r2SCAN run on InGaZnO4 (amorphous), H atom (neighbours Zn at 1.72 Å (which has 4 O), In at 2.13 Å (6 O); nearest O at 2.17 and 2.52 Å) with the most spin in its sphere at interstitial H (charge 0; as H on metal; nearest metals Zn at 1.7 Å, In at 2.1 Å, In at 2.7 Å, In at 3.1 Å and Ga at 3.3 Å) (remark: a learned potential made the glass; the structure isn't a minimum in HSE06; this form is never the stable one in HSE06) finished: isotropic hyperfine constant A_iso of ¹H = 765 MHz, ¹H hyperfine interaction along the principal axis of weakest coupling = 764 MHz, second-strongest principal hyperfine coupling to the hydrogen-1 nucleus = 764 MHz, ¹H hyperfine coupling tensor principal component (largest in magnitude) = 768 MHz
HSE06 on r²SCAN geometries run on amorphous Ga2O3, H atom (neighbours Ga at 1.69 Å (which has 4 O), Ga at 1.72 Å (3 O); nearest O at 2.54 and 2.59 Å) at an O vacancy holding one H (charge 0; as H on metal; the missing O was bonded to 3 Ga; nearest metals Ga at 1.6 Å, Ga at 2.0 Å, Ga at 2.1 Å, Ga at 3.3 Å and Ga at 3.4 Å) (remark: not checked against measurements; a learned potential made the glass; this form is never the stable one in HSE06) finished: isotropic hyperfine constant A_iso of ¹H = 101 MHz, ¹H hyperfine interaction along the principal axis of weakest coupling = 88.0 MHz, second-strongest principal hyperfine coupling to the hydrogen-1 nucleus = 92.0 MHz, ¹H hyperfine coupling tensor principal component (largest in magnitude) = 125 MHz
HSE06 on r²SCAN geometries run on amorphous In-Zn-O with In:Zn = 1:2, H atom (neighbours Zn at 1.64 Å (which has 3 O), Zn at 1.69 Å (3 O); nearest O at 2.67 and 2.79 Å) at an O vacancy holding one H (charge 0; as H on metal; the missing O was bonded to 4 Zn; nearest metals Zn at 1.7 Å, Zn at 1.8 Å, Zn at 2.3 Å, Zn at 3.2 Å and Zn at 3.4 Å) (remark: not checked against measurements; a learned potential made the glass; this form is never the stable one in HSE06) finished: isotropic hyperfine constant A_iso of ¹H = 8.2 MHz, ¹H hyperfine interaction along the principal axis of weakest coupling = 6.8 MHz, second-strongest principal hyperfine coupling to the hydrogen-1 nucleus = 7.3 MHz, ¹H hyperfine coupling tensor principal component (largest in magnitude) = 10.5 MHz
r2SCAN run on amorphous In-Ga-Zn oxide (In:Ga:Zn = 5:1:6), H atom (neighbours Zn at 1.59 Å (which has 3 O), Zn at 1.70 Å (3 O); nearest O at 2.48 and 2.75 Å) at an O vacancy holding one H (charge 0; as H on metal; the missing O was bonded to 3 In and 1 Zn; nearest metals Zn at 1.9 Å, In at 2.5 Å, Zn at 2.6 Å, In at 2.6 Å and In at 2.8 Å) (remark: not checked against measurements; a learned potential made the glass; the structure isn't a minimum in HSE06; it may ionize in a larger cell; this form is never the stable one in HSE06) finished: isotropic hyperfine constant A_iso of ¹H = 12.5 MHz, ¹H hyperfine interaction along the principal axis of weakest coupling = 11.7 MHz, second-strongest principal hyperfine coupling to the hydrogen-1 nucleus = 12.0 MHz, ¹H hyperfine coupling tensor principal component (largest in magnitude) = 13.7 MHz